Calculated properties

Calculations on CH$_3$C(CH$_3$)CHC(CH$_3$)CH$_3$(ads) on Ru(10-15) with RPBE//rev-vdW-DF2 (remark: the same calculation in rev-vdW-DF2 missed its lab check) yield a ΔE$_f$ [CH$_4$(g)/H$_2$(g) reference] of 5.69 eV. Calculations on CH2C(O)CHCHCH adsorbed on Mo(110) with rev-vdW-DF2 (remark: this method missed its lab check) yield a formation energy E$_f$ with respect to gaseous CH$_4$, H$_2$O and H$_2$ of 2.62 eV. Calculations on F_O in low-density a-InGaZnO$_4$ (5.53 g/cm³) (at an O site originally bonded to Ga at 1.86 Å, Zn at 1.94 Å, In at 2.32 Å, In at 2.40 Å, Fermi level at the conduction band minimum, against ½F2 and ½O2) with DFT (r2SCAN) (remark: a learned potential made the glass; not checked against measurements; one site in one model; in a larger cell the conduction band may take its electrons) yield a formation energy in charge state -1 of 0.37 eV. With rev-vdW-DF2, we obtain for CHC adsorbed on Rh(111) precovered with 6.0 O per nm² (1.01 nm² cell) (remark: this method missed its lab check on clean surfaces) a ΔE$_f$ [CH$_4$(g)/H$_2$(g) reference] of 3.24 eV and a coverage-induced change in adsorption energy from the clean surface (positive if weaker) of 0.80 eV. Calculations on the cyclo[CH$_2$CH$_2$CH$_2$CH$_2$CH] surface species on iridium (211) with r²SCAN+rVV10//rev-vdW-DF2 (remark: the same calculation in rev-vdW-DF2 missed its lab check) yield a ΔE$_f$ [CH$_4$(g)/H$_2$(g) reference] of 2.89 eV.